Calculated properties

r2SCAN meta-GGA run on HoFeO3 (holmium orthoferrite) [Pnma, no. 62] finished: average spin moment ms per Fe site including the moments it induces = 4.73 μB
r²SCAN+U+rVV10 run on NaMnInCl4 [P21/m, no. 11] finished: average Bader volume of Na = 9.8 Å^3, average Bader volume of Mn = 13.2 Å^3, average Bader volume of In = 30.6 Å^3, average Bader volume of Cl = 33.4 Å^3
r²SCAN+U run on CoMnO4 [C2/c, no. 15] finished: elastic constant C46 = 1.7 GPa
r2SCAN meta-GGA run on Pt3CuZn4 [I4/mmm, no. 139] finished: electric field gradient (EFG) Vzz at copper nuclei = 3.61 ×10²¹ V/m², Cu quadrupolar asymmetry parameter ηQ = 0.00, magnitude of CQ(Cu) = 19.2 MHz, frequency of the uppermost Cu NQR line = 9.61 MHz, electric field gradient (EFG) Vzz at zinc nuclei = 2.64 ×10²¹ V/m², Zn quadrupolar asymmetry parameter ηQ = 0.69
HSE06 hybrid DFT run on NdAuSn [P63mc, no. 186] (remark: 4f levels left out) finished: calculated band-gap energy = 0.00 eV
r²SCAN+rVV10 run on Cs3SrPu2Cl9 [P-3m1, no. 164] finished: magnetization = 0.27 T, electron spin polarisation at εF = 94 %
r²SCAN+U run on LiCdCoF6 [C2/c] finished: electron effective mass for density of states calculations = 11 m0, effective density of states for electrons at T = 300 K = 9.1e+20 cm^-3, energy offset of the next same-spin conduction band = 0.20 eV, hole effective mass mh* = 4.4 m0, mh* (DOS) = 5.1 m0, VB effective density of states at 300 K = 2.9e+20 cm^-3
r2SCAN meta-GGA run on D03 Ni3Sb finished: interband contribution to ε2 at 3 eV = 9.8, interband contribution to ε2 at 5 eV = 8.0
r²SCAN+U shifted to the HSE06 gap run on K2Co(OH)6 [R-3] finished: absorption threshold for vertical transitions at α = 1 μm⁻¹ = 3.74 eV, calculated absorption onset energy minus bandgap = 0.24 eV, absorption threshold for vertical transitions at α = 10 μm⁻¹ = 3.86 eV, direct-transition absorption coefficient α(589 nm) = 0.00 per μm, limiting efficiency of a 0.5-micrometre-thick solar cell based on the direct absorption spectrum = 0.6 %
r2SCAN meta-GGA run on Y6MoO12 [R-3] finished: shear elastic modulus = 71.3 GPa, elastic modulus = 185 GPa, Poisson's ratio σ = 0.30, density = 5.33 g/cm³, inverse volume compressibility = 155 GPa, universal anisotropy index (5G_V/GR + KV/KR − 6) = 0.21
r2SCAN meta-GGA run on MnPt6Cu [P4/mmm] finished: plasma frequency = 4.70 eV, RMS Fermi velocity = 3.86 ×10⁵ m/s, ρλ = 9.70 ×10⁻¹⁶ Ω m², minimum unscreened plasma frequency = 4.45 eV, maximum plasma energy ħω_p = 4.82 eV, electrical resistivity times electron mean free path (ρ·λ) for transport along the best axis = 9.20 ×10⁻¹⁶ Ω m²
r2SCAN meta-GGA run on SmBiW2O9 [Pnma, no. 62] finished: hole effective mass along c = 2.8 m0, b-axis hole mass mh,b = 3.6 m0
r2SCAN meta-GGA run on TaCo4Al5 [P4/mmm, no. 123] finished: per-atom electron population of the occupied Ta(5d) states = 4.2, centre of gravity of the occupied Ta 5d states with respect to the Fermi energy = -2.42 eV, per-atom electron population of the occupied Co(3d) states = 8.1, centre of gravity of the occupied Co 3d states with respect to the Fermi energy = -1.98 eV, per-atom electron population of the occupied Al(3p) states = 2.3, centre of gravity of the occupied Al 3p states with respect to the Fermi energy = -4.27 eV
r²SCAN+rVV10 run on PdSn6Bi2 [P-62m] finished: interband contribution to ε2 at 3 eV = 13, interband contribution to ε2 at 5 eV = 4.1
r2SCAN meta-GGA run on CaCuAu [P-6m2, no. 187] finished: shortest Cu–Au distance = 2.54 Å, shortest Ca–Au distance = 3.16 Å
r²SCAN+rVV10 shifted to the HSE06 gap run on CaInP [P3m1, no. 156] finished: calculated absorption onset energy minus bandgap = 1.02 eV, absorption threshold for vertical transitions at α = 10 μm⁻¹ = 2.19 eV, direct-transition absorption coefficient α(589 nm) = 7.1 per μm, limiting efficiency of a 0.5-micrometre-thick solar cell based on the direct absorption spectrum = 10.0 %
HSE06 hybrid DFT run on Ac2FeSnO6 [P21/c, no. 14] finished: calculated band-gap energy = 2.62 eV
r2SCAN meta-GGA run on Ba3Rh2Hg2 [C2/m, no. 12] finished: Ba 5d contribution to N(EF) in states per eV per Ba atom = 0.70, Rh 4d contribution to N(EF) in states per eV per Rh atom = 0.85, Hg 5d contribution to N(EF) in states per eV per Hg atom = 0.010
r2SCAN meta-GGA run on Sr2CaTeO6 [R-3] finished: linear pressure coefficient of Eg = 72.2 meV/GPa, calculated V(dE_g/dV) = -8.62 eV, calculated direct band gap deformation potential ∂Eg,dir/∂ln V = -9.04 eV, inverse volume compressibility = 119 GPa
r2SCAN meta-GGA run on Y2Rh3PtGa4 [P-4m2, no. 115] finished: real part of the relative permittivity at 633 nm = -3.6, imaginary permittivity ε″ at 633 nm = 13
r2SCAN meta-GGA run on Ti3CrPd12 [P4/mmm, no. 123] finished: Ti 3d contribution to N(EF) in states per eV per Ti atom = 0.54, Cr 3d contribution to N(EF) in states per eV per Cr atom = 1.42, Pd 4d contribution to N(EF) in states per eV per Pd atom = 0.22
r2SCAN meta-GGA run on SrCuAuSn2 [I-4m2, no. 119] finished: density of states at the Fermi level = 0.31 per eV per atom
r2SCAN meta-GGA run on Mn2Ru3Ga [Cmmm] finished: elastic constant C44 = 157 GPa, elastic constant C55 = 159 GPa, elastic constant C66 = 70.5 GPa
r2SCAN meta-GGA run on NbAs2 (niobium diarsenide) [C2/m, no. 12] finished: volume-normalised absorption cross-section of a small spherical particle in water over 400–700 nm = 6.8 μm²/μm³, volume-normalised absorption cross-section of a small spherical particle in water over 700–1350 nm = 2.7 μm²/μm³